crystal & space group & system & theory & S (900 K, doping 1e+18 cm⁻³) [μV/K] & S (900 K, doping 1e+19 cm⁻³) [μV/K] & S (900 K, doping 1e+20 cm⁻³) [μV/K] & S (900 K, doping 1e+21 cm⁻³) [μV/K] \\
\hline
monoclinic YAg2SbS4 & P2/m, monoclinic & electrons in the conduction band & HSE06 + spin-orbit coupling & -468 & -393 & -219 & -94 \\